DFT results

BN (boron nitride) in F-43m, #216, Mg at an interstitial site (Mg_i), net charge +2 e; PBEsol (remark: from a small supercell, whose images affect the defect strongly); Mg–B distance to the 4 nearest B neighbors 1.81 Å; k_stretch(Mg–B) for the 4 nearest B atoms 23.0 eV/Å²; Mg–N distance to the 6 nearest N neighbors 1.88 Å; k_stretch(Mg–N) for the 6 nearest N atoms 12.8 eV/Å²